crystal  symmetry  case  method  remark  result
orthorhombic HfO2  No. 29  N_O defect, charge +2, spin 1/2, on the O site with 3 Hf at a mean 2.10 Å, about C1 symmetry, nucleus: Hf with 7 O at 2.03 to 2.42 Å, 3.22 Å from the atom with the most spin  HSE  the electron may be partly the host's own; the isotropic part lacks core polarization  Hf-177 isotropic HFCC 18.3 MHz; dipolar ¹⁷⁷Hf hyperfine coupling constant T (A∥ = a_iso + 2T) 2.07 MHz
wurtzite GaN  P63mc  interstitial Fe, charge +1, spin 3/2, about C3v symmetry, nucleus: N with 4 Ga at 1.94 to 2.09 Å and 1 Fe at 2.11 Å, 2.11 Å from the atom with the most spin, mean of 3 alike  HSE  -  PAW-sphere p spin population of the atom 0.013 electrons